First-principles data

Calculations on the (001) surface of KNaZnO2 (C2/c) (4.4 Å film) with HSE12 yield a theoretical band gap of 3.43 eV.
Calculations on orthorhombic Fe13Ga3 (#38) with BEEF-vdW yield a density of states within about 0.4 eV of the Fermi level of 0.767 states/eV per atom, a spin polarisation near the Fermi level of -32.38 % and a largest spin moment on one atom of 2.531 μB.